Calculated properties

crystal; system; method; remark; Co 2p3/2 BE (vs. E_F, one-point calibration to experiment) [eV]
bare Co(0001); "surface Co atom (bonded to 9 Co, and to B and Cl of the adsorbate; 0.1 Å above the adsorbate-free surface's top heavy atom; one of 3 alike) beside intact adsorbed BCl3, coverage 1.19 per nm²"; RPBE ΔSCF on r2SCAN+rVV10 geometries; "its lab check passed, but had no case like this; its calibration, in a metal, may not carry over; at best metastable, as a reacted form is lower; about the mean of a spin-split line"; 778.19